Simulation summary

* HfCaO3 (R-3): SOGGA11 volume 14.1 Å³ per atom
* PtPd5V2 (I4/mmm): vdW-DF2 (remark: not the ground state) volume 16.2 Å³ per atom